According to vdW-DF2, Si(OEt)4 adsorbed on bare Ru(0001) (coverage 0.99 per nm², intact) (remark: the same calculation in r2SCAN+rVV10 missed its lab check) has an energy of adsorption, negative when adsorption is favorable of -1.10 eV.